Simulation summary

PBE gives Ca₂Fe₂Ge in C2 a cell volume per atom of 20.6 Å3/atom.